Calculated properties

Compound & Space group & Case & Functional & Remark & Quadrupole coupling eQVzz/h of ⁴⁷Ti [MHz] \\
\hline
rutile TiO2 & P42/mnm & vacancy of O, charge +1, spin 1/2, about Cs symmetry, nucleus: Ti with 5 O at 1.75 to 1.98 Å, 2.84 Å from the atom with the most spin & DD-PBE0 on HSE06 geometries & not checked against measurements; the defect's images may have set the spin's place; its structure isn't quite that of the measured centre & 48.5 \\